Computed values

[r2SCAN] Bi₆Ca₅Cl₁₂O₈ (Immm): electric field gradient (EFG) Vzz at oxygen nuclei = -4.98 ×10²¹ V/m², ηQ(O) = 0.37, absolute value of the nuclear quadrupole coupling constant of oxygen = 3.08 MHz, highest-frequency O NQR line = 0.902 MHz
[r2SCAN] Co₂Ga₂Mg (P4/m): maximum local spin magnetic moment μ_spin within a sphere = 1.25 μ_B, stabilization energy of the best altermagnetic state over the best competing magnetic state = -14 meV per magnetic atom